First-principles data

According to PBEsol+SOC, FeNbAs [P-62m, #189] (remark: not the ground state) has a magnetic moment per atom of 0.17 μ_B/atom.

According to LDA, Pt3C [P6_322, #182] has a volume of 12.9 Å³/atom.

According to HSE06, ordered Zr0.5Ti0.5PdSi [I-4, #82] has a calculated band gap of 0.00 eV.

At the LAK level, ordered PbS0.25Se0.5Te0.25 [Imma, #74] (ordering with Imma symmetry, 62% of pairs unlike) (remark: doubtful: it includes the strain energy of another functional's geometry) shows an energy difference ΔE with respect to the P2/m ordered configuration of 13.03 meV/atom.